Compound	System	Functional	Remark	Zn 2p3/2 BE (vs. E$_{vac}$ of the adsorbate-free surface, one-point calibration to experiment) [eV]
fluorinated wurtzite ZnO(10$\bar{1}$0) with 11.9 F per nm²	surface Zn atom (bonded to 2 O and F, and to Cl of the adsorbate; 1.2 Å below the adsorbate-free surface's top heavy atom) beside reacted SiH2Cl2 (split into ClFH2Si (with F from the slab, with no bond to the surface) and Cl (on Zn)), θ = 0.75 nm⁻²	PBEsol ΔSCF on r²SCAN+rVV10 geometries	its lab check passed, but had no case like this; the surface is metastable, as it has a lower form; its calibration, in a metal, may not carry over; other products may be lower	1028.04